Simulation summary

Within r2SCAN, rhombohedral TiMoC in R3m, no. 160 is found to have a volume of 12.7 Å3/atom.
cubic Cs2RbGaF6 in Fm-3m, no. 225 was studied in HSE06, where its volume equals 19.7 Å3/atom.
orthorhombic Zr2MoSi6 in C222, no. 21 was studied in r2SCAN, where its volume equals 15.4 Å3/atom.
Within PBEsol, trigonal Cd2HgZn3Te6 in P31m, no. 157 is found to have a volume of 31.1 Å3/atom.
monoclinic AuInBi in C2/m, no. 12 was studied in PET-MAD-S 1.6 (machine-learned potential), where its volume equals 25.9 Å3/atom.
Within PET-OMat-S (machine-learned potential), Ag2ZnGeSe4 in Fmm2 is found to have a volume of 25.7 Å3/atom.
Within SevenNet-l3i5 (machine-learned potential), tetragonal FeGaAl in I4mm, no. 107 is found to have a volume of 13.0 Å3/atom.
monoclinic TiSnPtS4Se2 in Cm, no. 8 was studied in rev-vdW-DF2, where its volume equals 21.0 Å3/atom.